Task: estimate the DFT-LDA result for Ti2Sn (space group P63/mmc).
Answer: electronic DOS in a window of about ±0.4 eV centered on the Fermi energy 0.969 states/eV per atom